DFT results

Calculations on subsurface Si interstitial in Rh(111) (1.8 × 10¹⁴ Si atoms/cm², most stable position in the 2.15–4.3 Å depth range) with rev-vdW-DF2 (remark: metastable, as a structure with a displaced host atom lies lower) yield a vibrational frequency of Si in the fixed host (lowest of three modes) of 453 cm⁻¹, a vibrational frequency of Si in the fixed host (middle of three modes) of 455 cm⁻¹ and a vibrational frequency of Si in the fixed host (highest of three modes) of 507 cm⁻¹.

Calculations on atomic Si on the Ru(0001) surface (1.7 Si atoms/nm², most stable site) with rev-vdW-DF2 yield a vibrational frequency of Si in the fixed host (lowest of three modes) of 205 cm⁻¹, a vibrational frequency of Si in the fixed host (middle of three modes) of 207 cm⁻¹ and a vibrational frequency of Si in the fixed host (highest of three modes) of 333 cm⁻¹.

Calculations on the transition state for inward diffusion of Si at Al3Sc(111) with mixed Al/Sc termination (θ_Si = 1.1 atoms/nm², between the lowest surface minimum and the lowest subsurface minimum at depth ≤ 2.15 Å) with rev-vdW-DF2 (remark: the saddle leads to a state with a displaced host atom) yield a vibrational frequency of Si in the fixed host (lower of two modes across the path) of 197 cm⁻¹ and a vibrational frequency of Si in the fixed host (higher of two modes across the path) of 303 cm⁻¹.

Calculations on subsurface interstitial Si under the Al-terminated Al3Ta(110) surface (1.4 Si atoms/nm², most stable site 2.15 to 5 Å deep) with rev-vdW-DF2 (remark: metastable, as a structure with a displaced host atom lies over 1 eV lower) yield a vibrational frequency of Si in the fixed host (lowest of three modes) of 339 cm⁻¹, a vibrational frequency of Si in the fixed host (middle of three modes) of 360 cm⁻¹ and a vibrational frequency of Si in the fixed host (highest of three modes) of 391 cm⁻¹.

With rev-vdW-DF2, we obtain for atomic Si on the ferromagnetic Co(0001) surface (2.1 Si atoms per nm², energetically preferred site) a vibrational frequency of Si in the fixed host (lowest of three modes) of 155 cm⁻¹, a vibrational frequency of Si in the fixed host (middle of three modes) of 158 cm⁻¹ and a vibrational frequency of Si in the fixed host (highest of three modes) of 319 cm⁻¹.